Simulation summary

* In2Ga3As2P3 (Imm2): SevenNet-0 (machine-learned potential) ΘD (elastic) 272.5 K
* HfO6ScTa (P-31c, trigonal): r2SCAN ΘD (elastic) 507.2 K
* CrRu2Y2 (Immm, orthorhombic): r2SCAN ΘD (elastic) 277.7 K
* Ca3NbN3 (Cmcm): PBEsol ΘD (elastic) 465.9 K
* CoIr2W (Amm2, orthorhombic): MACE-MPA-0 (machine-learned potential) ΘD (elastic) 437.9 K
* H6LuRh (R-3m, rhombohedral): PBEsol ΘD (elastic) 429.4 K
* CCoGaMo (P-6m2, hexagonal): PBEsol ΘD (elastic) 498.8 K
* HfMo5 (Cmmm), on the lattice of TiMo5: PBEsol ΘD (elastic) 426.3 K
* delta1-molybdenum mononitride: LDA ΘD (elastic) 709.8 K
* C6GeSi5 (P-4m2, tetragonal): GFN1-xTB (tight binding) ΘD (elastic) 906.7 K
* O4TiW (Pnna, orthorhombic): CHGNet 0.3.0 (machine-learned potential) ΘD (elastic) 416.9 K
* Sr2BiI (R-3m): LDA ΘD (elastic) 167.4 K
* Co2FeGa (Fm-3m, cubic), at 6 gigapascals: PBEsol ΘD (elastic) 506.4 K
* Ba2Cu2HfS5 (C2/m): r2SCAN ΘD (elastic) 290.4 K
* strontium hexafluorogermanate (R-3m, rhombohedral): SOGGA ΘD (elastic) 321.5 K
* CaH2F4 (Fddd): HSE06 ΘD (elastic) 458.4 K